Calculated properties

r2SCAN gives cubic Tl4CaCd3F12 [#229] a minimum Cd–F interatomic distance of 2.20 Å, a minimum Ca–F interatomic distance of 2.21 Å and a minimum Tl–F interatomic distance of 3.12 Å.
r2SCAN gives tetragonal Sc4Pd15Bi [#123] a minimum Sc–Pd interatomic distance of 2.78 Å, a nearest-neighbour Pd–Pd distance of 2.79 Å and a minimum Pd–Bi interatomic distance of 2.83 Å.
r2SCAN+rVV10 gives Sr5YS6 [C2/m] a minimum Y–S interatomic distance of 2.83 Å and a minimum Sr–S interatomic distance of 2.95 Å.
r2SCAN gives K4PaTa3O12 [Im-3m] a minimum Ta–O interatomic distance of 1.95 Å, a minimum Pa–O interatomic distance of 2.14 Å and a minimum K–O interatomic distance of 2.89 Å.
r2SCAN+rVV10 predicts that trigonal TaMo2Te2Se4 [#156] has a minimum Mo–Se interatomic distance of 2.55 Å and a minimum Ta–Te interatomic distance of 2.78 Å.
r2SCAN+rVV10 predicts that monoclinic Rb2SnCl4F2 [#12] has a minimum Sn–F interatomic distance of 1.98 Å, a minimum Sn–Cl interatomic distance of 2.44 Å and a minimum Rb–F interatomic distance of 2.79 Å.
r2SCAN gives tetragonal ScRh2Si3 [#139] a minimum Rh–Si interatomic distance of 2.31 Å and a minimum Sc–Rh interatomic distance of 3.05 Å.
r2SCAN+rVV10 predicts that monoclinic Cs3GaAs2 [#14] has a minimum Ga–As interatomic distance of 2.32 Å, a minimum Cs–As interatomic distance of 3.51 Å and a minimum Cs–Ga interatomic distance of 3.56 Å.
r2SCAN predicts that hexagonal La3N2Cl [#194] has a minimum La–N interatomic distance of 2.47 Å and a minimum La–Cl interatomic distance of 3.16 Å.
r2SCAN+U predicts that MgMnF5 [P21/c] has a minimum Mn–F interatomic distance of 1.81 Å and a minimum Mg–F interatomic distance of 1.95 Å.
r2SCAN predicts that ErScO2Te [P21/m] has a minimum Sc–O interatomic distance of 2.05 Å, a minimum Er–O interatomic distance of 2.21 Å and a minimum Sc–Te interatomic distance of 3.00 Å.
r2SCAN+rVV10 gives cubic Cs2GaNpCl6 [#225] a minimum Np–Cl interatomic distance of 2.71 Å, a minimum Ga–Cl interatomic distance of 2.85 Å and a minimum Cs–Cl interatomic distance of 3.93 Å.
r2SCAN+U gives monoclinic Mn3O5F [#12] a minimum Mn–O interatomic distance of 1.85 Å and a minimum Mn–F interatomic distance of 1.98 Å.
r2SCAN+rVV10 gives monoclinic Ta2PdSe4S2 [#12] a minimum Pd–Se interatomic distance of 2.45 Å and a minimum Ta–S interatomic distance of 2.49 Å.
r2SCAN gives trigonal Zr2O [#149] a minimum Zr–O interatomic distance of 2.24 Å.
r2SCAN predicts that tetragonal Sr10CuRu4O20 [#87] has a minimum Ru–O interatomic distance of 1.87 Å, a minimum Cu–O interatomic distance of 2.02 Å and a minimum Sr–O interatomic distance of 2.43 Å.
r2SCAN gives monoclinic Ca3ScZr2As6 [#12] a minimum Zr–As interatomic distance of 2.75 Å, a minimum Sc–As interatomic distance of 2.76 Å and a minimum Ca–As interatomic distance of 2.95 Å.
r2SCAN predicts that tetragonal Sc5Mg3 [#123] has a minimum Sc–Mg interatomic distance of 3.19 Å and a nearest-neighbour Sc–Sc distance of 3.21 Å.
r2SCAN gives orthorhombic La2Pt3Cu [#69] a minimum Pt–Cu interatomic distance of 2.48 Å and a minimum La–Pt interatomic distance of 3.16 Å.
r2SCAN predicts that orthorhombic ZrH2S [#59] has a nearest-neighbour H–H distance of 2.05 Å, a minimum Zr–H interatomic distance of 2.11 Å and a minimum Zr–S interatomic distance of 2.61 Å.
r2SCAN+rVV10 gives triclinic KIrH2Cl8 [#2] a minimum H–Cl interatomic distance of 1.31 Å, a minimum Ir–Cl interatomic distance of 2.27 Å and a minimum K–Cl interatomic distance of 3.32 Å.
r2SCAN gives HfNbMoAl [F-43m] a minimum Hf–Al interatomic distance of 2.84 Å, a minimum Hf–Mo interatomic distance of 2.84 Å and a minimum Nb–Mo interatomic distance of 2.84 Å.
r2SCAN predicts that MoRh2Ir [Cmcm] has a minimum Mo–Ir interatomic distance of 2.68 Å and a nearest-neighbour Rh–Rh distance of 2.68 Å.
r2SCAN+rVV10 gives monoclinic KOsOBr4 [#12] a minimum Os–O interatomic distance of 1.88 Å, a minimum Os–Br interatomic distance of 2.49 Å and a minimum K–Br interatomic distance of 3.25 Å.